PBEsol on HSE06 geometries run on monoclinic hafnium dioxide, N_O–Y_Hf center, +3 charge state, spin-1/2, at the O site with 3 Hf neighbors at an average distance of 2.08 Å, near-C1 symmetry finished: total spin-up minus spin-down population of the Hf atoms = 0.03 electrons, total spin-up minus spin-down population of the N atoms = 0.59 electrons, total spin-up minus spin-down population of the O atoms = 0.38 electrons, total spin-up minus spin-down population of the Y atoms = 0.00 electrons